We ran PBEsol+DMFT on a substitutional vanadium atom in Fe [Fm-3m, #225] (substitution level 1/27) and found that its maximum PM-phase persistent d-shell moment is 0.725 Bohr magnetons and its maximum instantaneous local moment of a d shell is 1.954 Bohr magnetons.